| Crystal | Symmetry | System | experiment | Theory | Remark | Result |
|---|---|---|---|---|---|---|
| AlScSi2O7 | C2, monoclinic | +1.5% biaxial (100) strain at constant perpendicular cell length | - | GGA-PBE | doubtful | hole eff. mass (directional harmonic avg.) 2.598 m₀; elastic strain energy 4.754 meV/atom |
| Zn4SiS6 | Cc, monoclinic | - | - | mBJ | - | hole eff. mass (directional harmonic avg.) 0.823 m₀ |
| V3MnLi2O8 | R3m, rhombohedral | -1.5% [0001] uniaxial strain | - | GGA-PBE | doubtful: the gap is so narrow that the bands may be inverted | hole eff. mass (directional harmonic avg.) 1.951 m₀ |
| ordered Ge0.5Si0.5O2 | I-4, tetragonal | biaxial ε∥ = +1.2%, (110) plane | - | GGA-PBEsol | doubtful | hole eff. mass (directional harmonic avg.) 4.922 m₀ |
| nickel(II) oxide (NiO) | R-3m, rhombohedral | +2.4% [0001] uniaxial strain | unstrained NiO (rocksalt, Fm-3m): hole mass 6 m_e | revPBE | doubtful | hole eff. mass (directional harmonic avg.) 1.380 m₀ |
| Zn2Cd2S3Se | P3m1, trigonal | - | - | GGA-PBEsol | - | hole eff. mass (directional harmonic avg.) 0.327 m₀; polycrystalline shear modulus in the Voigt-Reuss-Hill approximation 20.85 GPa; Hill-averaged Young's modulus 56.45 GPa; c11 90.19 GPa; c12 48.59 GPa |
| pyrochlore bismuth stannate | - | +2% [001] uniaxial strain | - | PBE+D3 | - | hole eff. mass (directional harmonic avg.) 3.334 m₀ |
| H2SiMoO6 | R-3, rhombohedral | - | - | GGA-PBE | - | hole eff. mass (directional harmonic avg.) 0.902 m₀ |
| GeSnS2Se2 | - | 2D sheet, ε = +2.4% along the shortest lattice translation, zero transverse strain | - | LDA | - | hole eff. mass (directional harmonic avg.) 0.438 m₀ |
| ordered Sc0.5Al0.5N | R-3m, rhombohedral | - | - | GGA-PBE | - | hole eff. mass (directional harmonic avg.) 0.446 m₀ |
| ZrTi3O8 | P2/m | +3% biaxial strain in the (100) plane | - | GGA-PBE | - | hole eff. mass (directional harmonic avg.) 2.520 m₀; elastic strain energy 18.53 meV/atom; mean biaxial stress (tension positive) 8.930 GPa |
| Ca2AsCl | P3m1, trigonal | - | - | GGA-PBEsol | doubtful | hole eff. mass (directional harmonic avg.) 0.992 m₀ |
| Ge4SSeTe2 | Pm, monoclinic | sheared by +1.12% between the [100] and [010] axes | - | GGA-PBE | doubtful: the gap is so narrow that the bands may be inverted | hole eff. mass (directional harmonic avg.) 0.194 m₀ |
| Zn4MgS3Se2 | R3m, rhombohedral | - | - | GGA-PBEsol | - | hole eff. mass (directional harmonic avg.) 0.355 m₀ |
| Hf2PbBaO6 | P4/mmm, tetragonal | - | - | GGA-PBEsol | doubtful | hole eff. mass (directional harmonic avg.) 1.520 m₀ |
| Cd4Mg2S3Se3 | P3m1 | - | - | GGA-PBEsol | - | hole eff. mass (directional harmonic avg.) 0.390 m₀ |